Computed values

- Ta₃Ga (P4/mmm): GAM lowest zone-center optical phonon frequency (negative if imaginary) 129.0 1/cm
- InGa₃P₂Sb₂ (Pm): PBEsol+D3(BJ) (remark: doubtful: it includes the strain energy of another functional's geometry) enthalpy of formation -0.09 eV atom⁻¹
- Y₂Ir₂In (Immm), -1.5% equibiaxial strain in (100): PET-OMAD-S (machine-learned potential) E_strain 5.076 meV/atom, average of the two in-plane principal stresses (tension taken as positive) -2.629 GPa
- CdHg₂Zn₂Se₅ (R3m), +3.6% equibiaxial strain in (0001), other strain components zero: MS-PBEl (remark: doubtful: the gap is so narrow that the bands may be crossed or inverted) calculated energy gap 0.03 eV
- Cd₂Hg₂SeTe₃ (P3m1): r2SCAN lowest zone-center optical phonon frequency (negative if imaginary) 18.96 1/cm
- ZnSc₂In (Cmcm): PET-OMAD-S (machine-learned potential) lowest zone-center optical phonon frequency (negative if imaginary) 52.23 1/cm
- CoNi₃ (R-3m), +2.4% equibiaxial strain in (0001), other strain components zero: HSE06 calculated energy gap 0.00 eV
- hafnium digermanide (Fddd), fixed TiGe₂ cell: PBEsol (remark: without LO-TO splitting) highest Γ-point phonon frequency 298 1/cm
- IrCuGa₄ (I422): PBEsol volume per atom 15.2 Å³ per atom
- Sb₂Sc₂SeS₃Te₂ (Cm): rVV10 maximum zone-centre phonon frequency ω_max of the modelled cell 269.5 1/cm, E_mix (ref. SbScSe₂Te and SbScS₂Te, both Cm) 18.66 meV/atom
- Ca₂MgSe₃ (Immm): evGW0@r²SCAN calculated energy gap 4.16 eV
- HgMg3Te4 (Amm2), +2% uniaxial strain along [001], other dimensions held: r2SCAN average nearest-neighbor distance 2.822 Å, shortest Hg–X distance (X in the first shell) 2.863 Å, longest center-to-vertex distance in the Hg coordination polyhedron 2.870 Å
- IrNiSi₄ (P4/mmm): AM05 enthalpy of formation -0.55 eV atom⁻¹
- CaAg₂As₂ (I4/mmm): PBEsol enthalpy of formation -0.41 eV atom⁻¹
- YTa₃Al₈ (R3m): PBEsol enthalpy of formation -0.23 eV atom⁻¹
- AuLaO₂ (P2₁/m): MACE-MPA-0 (machine-learned potential) enthalpy of formation -2.35 eV atom⁻¹
- Fr₂Tl₃InCl₆ (Amm2): r²SCAN+rVV10 volume per atom 35.9 Å³ per atom
- Cu₂InGaTe₄ (I-4), +2.25% equibiaxial strain in (110), other strain components zero: MACE-MPA-0 (machine-learned potential) lowest zone-center optical phonon frequency (negative if imaginary) 56.64 1/cm
- Eu₂Rh₄AsP₃ (Amm2): PET-OMat-S (machine-learned potential) K0 81 GPa
- Eu₂Ag₂Al (Immm): r2SCAN volume per atom 25.3 Å³ per atom
- SrBa₂Br₅Cl (Cm): r2SCAN (remark: doubtful) harmonic mean of the directional hole effective masses 0.981 m_e
- B₂NP (R3m): r2SCAN volume per atom 8.8 Å³ per atom
- tetracobalt nitride (Pm-3m), +2.4% equibiaxial strain in (001), other strain components zero: SevenNet-l3i5 (machine-learned potential) (remark: without LO-TO splitting) highest Γ-point phonon frequency 410 1/cm
- TiMoNiAl (F-43m): r2SCAN electronic density of states near the Fermi level (within about 0.2 eV) 1.197 states/eV per atom, Fermi velocity averaged over the Fermi surface 2.261 10⁵ m/s, direction-averaged Drude plasma frequency 4.175 eV, product of resistivity and electron mean free path, averaged over directions 7.601 10⁻¹⁶ Ω m²